DFT results

* LiCd2GaSe4 (I-4), Pb substituting for Li, 1 in 4: PBEsol substitution energy 3.03 eV
* Nb-Ir-Rh compound Nb₅IrRh₄ (P4/mmm), (101)-oriented surface, 11.2 Å thin film: r2SCAN+D3(BJ) density of states N(E) averaged over approximately EF ± 0.2 eV 0.785 states/eV per atom
* Y₈Ge₃Se₅ (R3̄m): PBEsol density of states N(E) averaged over approximately EF ± 0.4 eV 0.268 states/eV per atom
* BaMg4Ge2Si (P4/mmm), neutral Si vacancy, 32-atom cell, from the pure elements: AM05 (remark: doubtful: it includes the strain energy of another functional's geometry) defect formation energy 1.74 eV
* Ru₂NiGeSi₂(110) surface (P4/mmm), 8.4 Å thin film: r²SCAN density of states N(E) averaged over approximately EF ± 0.2 eV 0.447 states/eV per atom
* FeCo5Ga2 (I4/mmm), Ge substituting for Ga, 1 in 8: r2SCAN+rVV10 (remark: doubtful: it includes the strain energy of another functional's geometry) substitution energy 0.43 eV
* strontium scandium zirconium oxide (Sr₂ScZrO₆) (P2₁/c), neutral Sr antisite on the Sc site (Sr_Sc), 40-atom cell, chemical potentials of the pure elements: r²SCAN defect formation energy 6.40 eV
* Ba-Ga-Sn compound Ba₂GaSn₆ (Fm3̄m), substitutional Al impurity at the Ga site (Al_Ga), substituted fraction x = 1/4: vdW-DF-cx density of states N(E) averaged over approximately EF ± 0.4 eV 0.544 states/eV per atom
* hafnium tin selenide (Hf₂SnSe₆), neutral Se antisite on the Sn site (Se_Sn) in a sheet, 36-atom cell, chemical potentials of the pure elements: PBEsol defect formation energy 1.26 eV
* lead zirconium niobium oxide (Pb₂ZrNbO₆) (R3m), substitutional Bi impurity at the Pb site (Bi_Pb) (site 1 of 2), substituted fraction x = 1/8: r²SCAN (remark: doubtful: a missing or small moment may come from starting with too little spin, or none) substitution energy 0.89 eV
* MgSiO₃ post-perovskite: HSE06 calculated largest gap near EF 6.919 eV, calculated energy gap between occupied and unoccupied states 6.919 eV [expt.: MgSiO3 (enstatite, Pbca): band gap = 8.8 eV (300 K, normal-incidence specular reflectance)]
* yttrium ruthenium phosphide (YRu₄P₂) (P4₂/mnm), (001)-oriented surface, 3.7 Å thin film: PBEsol γ_surf 2.35 J/m^2
* CaCuSb (P63/mmc), (11-20) surface, 4.4 Å film: HSE03+SOC (remark: doubtful: it includes the strain energy of another functional's geometry) γ_surf 0.80 J/m^2
* cubic RuSe₂, neutral Ru antisite on the Se site (Ru_Se), 24 atoms/cell: PBEsol net μ_spin per cell 1.969 μ_B, maximum site-projected spin moment 0.981 μ_B
* ordered Zr₀.₈Ti₀.₂N (I4/m): PBEsol heat of formation -1.89 eV per atom
* tin germanide (SnGe₁₁) (Pm), substitutional Al impurity at the Ge site (Al_Ge) (site 1 of 11), substituted fraction x = 1/44: PBEsol density of states N(E) averaged over approximately EF ± 0.4 eV 0.114 states/eV per atom
* Mo₄ReS₈Se₂ (Cm): rVV10 heat of formation -0.78 eV per atom
* Mg2Zn3Te5 (I-4m2), (100) surface, 4.4 Å film: PBEsol calculated band gap Eg 2.34 eV
* Sn₂Pt₃SSe₉ (P3m1), neutral Se antisite on the Pt site (Se_Pt) (site 1 of 3), 45 atoms/cell: HSE06+D3(BJ) calculated energy gap between occupied and unoccupied states 0.170 eV
* D019 Ti₃Sn (P6₃/mmc), substitutional Pt impurity at the Sn site (Pt_Sn), with 5.56% platinum: HSE06 (remark: doubtful: the average over energy may be far from the value at the Fermi level itself, and can even change the other way) density of states N(E) averaged over approximately EF ± 0.4 eV 0.719 states/eV per atom
* δ-AuSn (P63/mmc), Pt substituting for Au, 1 in 16: SG4 density of states N(E) averaged over approximately EF ± 0.4 eV 0.345 states/eV per atom
* Ba-Sr-Zn-Al compound BaSrZnAl (R3m): HSE06 density of states N(E) averaged over approximately EF ± 0.4 eV 0.793 states/eV per atom
* Ba-Ag-In-Sn compound Ba₂AgIn₃Sn₄ (P4̄m2): r²SCAN density of states N(E) averaged over approximately EF ± 0.4 eV 0.333 states/eV per atom
* Mn₂SCl₂ (C2/m), substitutional Fe impurity at the Mn site (Fe_Mn), substituted fraction x = 1/12: r²SCAN net μ_spin per cell 1 μ_B, maximum site-projected spin moment 4.464 μ_B
* ruthenium niobium oxide (RuNbO₄) (I4₁md), (110)-oriented surface, 7.2 Å thin film: r²SCAN magnetic moment 0.17 Bohr magnetons per atom
* ordered Ga₀.₈Al₀.₂Sb (Cm), neutral vacancy on the Sb sublattice (V_Sb) (site 3 of 5), 30-atom cell, chemical potentials of the pure elements: r2SCAN+rVV10 (remark: doubtful: it includes the strain energy of another functional's geometry) defect formation energy 3.19 eV
* IrPt4Pd3 (I4/mmm), (100) surface, 3.9 Å film: LDA (remark: doubtful) density of states N(E) averaged over approximately EF ± 0.2 eV 1.747 states/eV per atom
* Zr5Te6 (P-3m1), P substituting for Te (site 3 of 3), 1 in 18: PET-MAD-S 1.6 (machine-learned potential) substitution energy -0.30 eV
* lithium palladium hydride (LiPdH) (P4/mmm), (110)-oriented surface, 9.7 Å thin film: WC (remark: doubtful: it includes the strain energy of another functional's geometry) γ_surf 1.16 J/m^2
* In₅Ga₂P₄As₃ (Cm), neutral vacancy on the In sublattice (V_In) (site 2 of 5), 42 atoms/cell: HSE06 calculated largest gap near EF 0.773 eV, calculated energy gap between occupied and unoccupied states 0.000 eV
* Mg-La-Y compound MgLa₂Y (P4mm), (110)-oriented surface, 5.2 Å thin film: r2SCAN+D3(BJ) E_vac − EF 2.96 eV
* SbSeCl (P6₃mc), substitutional As impurity at the Se site (As_Se), substituted fraction x = 1/18: BEEF-vdW (remark: doubtful: the moment doesn't fit the electron count, so bands are partly filled on this k-mesh) net μ_spin per cell 0.753 μ_B, maximum site-projected spin moment 0.092 μ_B